gaseous RhCl2Br⁺ (quartet, cation of: bromodichlororhodium) was studied in PBE0-D3(BJ)//ωB97X-D3(BJ) (remark: a ground state's spin is unsure), where its relative electronic energy of the doublet state (quartet = 0) equals 0.22 eV.
gaseous RhBr3⁺ (quartet, cation of: rhodium tribromide) was studied in PBE0-D3(BJ)//ωB97X-D3(BJ) (remark: a ground state's spin is unsure; the ion may have a lower form), where its relative electronic energy of the doublet state (quartet = 0) equals 0.17 eV.
gaseous RhCp⁻ (quartet, anion of: (cyclopentadienyl)rhodium) was studied in PBE0-D3(BJ)//ωB97X-D3(BJ) (remark: the doublet is spin-contaminated, so the true gap may differ much), where its relative electronic energy of the doublet state (quartet = 0) equals 0.35 eV.
gaseous W(NO) (name: nitrosyltungsten) was studied in r²SCAN-D4//ωB97X-D3(BJ) (remark: the doublet is spin-contaminated, so the true gap may differ much; a ground state's spin is unsure), where its relative electronic energy of the doublet state (quartet = 0) equals 0.23 eV.
Within B2GP-PLYP-D3(BJ)//ωB97X-D3(BJ), gaseous RuCl2(OH) (name: dichloro(hydroxo)ruthenium) (remark: a ground state's spin is unsure) is found to have a relative electronic energy of the doublet state (quartet = 0) of 0.16 eV.
Within ωB97M-V//ωB97X-D3(BJ), gaseous VOCl⁻ (quartet, anion of: chlorooxovanadium) (remark: the doublet is spin-contaminated, so the true gap may differ much) is found to have a relative electronic energy of the doublet state (quartet = 0) of 0.40 eV.
Within PBE0-D3(BJ)//ωB97X-D3(BJ), gaseous RuHF3⁻ (quartet, anion of: trifluorohydridoruthenium) is found to have a relative electronic energy of the doublet state (quartet = 0) of 0.48 eV.
Within PBE0-D3(BJ)//ωB97X-D3(BJ), gaseous PtS⁺ (quartet, cation of: platinum monosulfide) (remark: the doublet is spin-contaminated, so the true gap may differ much) is found to have a relative electronic energy of the doublet state (quartet = 0) of 0.16 eV.
Within ωB97M-V//ωB97X-D3(BJ), gaseous RuCl3 (name: ruthenium trichloride) is found to have a relative electronic energy of the doublet state (quartet = 0) of 0.39 eV and a ΔE_elec(sextet − quartet) of 0.40 eV.
Within ωB97M-V//ωB97X-D3(BJ), gaseous Nb(O)H⁻ (quartet, anion of: hydridooxoniobium) (remark: the doublet is spin-contaminated, so the true gap may differ much; a ground state's spin is unsure) is found to have a relative electronic energy of the doublet state (quartet = 0) of 0.07 eV.
Within B2GP-PLYP-D3(BJ)//ωB97X-D3(BJ), gaseous IrO (name: iridium monoxide) (remark: the doublet is spin-contaminated, so the true gap may differ much; a ground state's spin is unsure) is found to have a relative electronic energy of the doublet state (quartet = 0) of 0.39 eV.
gaseous TaCl2I⁻ (quartet, anion of: dichloroiodotantalum) was studied in r²SCAN-D4//ωB97X-D3(BJ), where its relative electronic energy of the doublet state (quartet = 0) equals 0.29 eV.